With r2SCAN meta-GGA, we obtain for Ag₈Cu (001) (space group C2/m) (10.7 Å thick film) an average distance from each atom to its closest neighbor of 2.758 Å, an extent of the slab's atomic coordinates along the surface normal of 9.319 Å and a minimum interatomic distance of 2.725 Å.
Calculations on the (110) surface of Mg3AuZn2 (space group P4/mmm) (7.0 Å film) with r2SCAN meta-GGA yield an average distance from each atom to its closest neighbor of 2.810 Å, an extent of the slab's atomic coordinates along the surface normal of 4.815 Å and a minimum interatomic distance of 2.766 Å.
Calculations on a thin film exposing the (001) face of CaRhSn₂ (~15 Å thick, outermost Sn replaced by Ga) with GGA-PBEsol yield an average distance from each atom to its closest neighbor of 2.691 Å, a distance between the outermost atomic planes of 13.58 Å and a nearest-neighbor distance between a substituted site and the rest of the film of 2.461 Å.
With r2SCAN meta-GGA, we obtain for the (010) surface of HfNb2TiO8 (space group Cmm2) (10.1 Å film) an average distance from each atom to its closest neighbor of 1.927 Å, an extent of the slab's atomic coordinates along the surface normal of 9.335 Å and a minimum interatomic distance of 1.770 Å.
With GGA-PBEsol, we obtain for a thin film exposing the (100) face of CaPdBi (film thickness ~11 Å, plane indexed on the ordered lattice, Zn replacing the outermost Bi atoms) an average distance from each atom to its closest neighbor of 2.742 Å, a distance between the outermost atomic planes of 10.48 Å and a nearest-neighbor distance between a substituted site and the rest of the film of 2.499 Å.
With r2SCAN meta-GGA, we obtain for the (100) surface of Y3Ni2Si2 (space group Immm) (6.0 Å film) an average distance from each atom to its closest neighbor of 2.521 Å, an extent of the slab's atomic coordinates along the surface normal of 3.976 Å and a minimum interatomic distance of 2.232 Å.
With r2SCAN meta-GGA, we obtain for YNbN₂ (112̄0) (space group P6₃/mmc) (7.9 Å thick film) an average distance from each atom to its closest neighbor of 2.151 Å, an extent of the slab's atomic coordinates along the surface normal of 6.788 Å and a minimum interatomic distance of 1.960 Å.
With r2SCAN meta-GGA, we obtain for the (11-20) surface of SrPtGa (space group P-6m2) (8.6 Å film) an average distance from each atom to its closest neighbor of 2.680 Å, an extent of the slab's atomic coordinates along the surface normal of 6.624 Å and a minimum interatomic distance of 2.412 Å.
Calculations on the (10-10) surface of ScAgSn (space group P63mc) (11.8 Å film) with r2SCAN meta-GGA yield an average distance from each atom to its closest neighbor of 2.819 Å, an extent of the slab's atomic coordinates along the surface normal of 10.71 Å and a minimum interatomic distance of 2.734 Å.
With r2SCAN meta-GGA, we obtain for Y₄AuAl₃ (110) (space group P4/mmm) (10.1 Å thick film) an average distance from each atom to its closest neighbor of 3.038 Å, an extent of the slab's atomic coordinates along the surface normal of 8.140 Å and a minimum interatomic distance of 2.923 Å.
With r2SCAN meta-GGA, we obtain for YRu₂GeSi (100) (space group I4mm) (8.3 Å thick film) an average distance from each atom to its closest neighbor of 2.496 Å, an extent of the slab's atomic coordinates along the surface normal of 6.489 Å and a minimum interatomic distance of 2.304 Å.
Calculations on the (100) surface of Ti2MoGa2 (space group P4/mbm) (13.5 Å film) with r2SCAN meta-GGA yield an average distance from each atom to its closest neighbor of 2.565 Å, an extent of the slab's atomic coordinates along the surface normal of 12.58 Å and a minimum interatomic distance of 2.459 Å.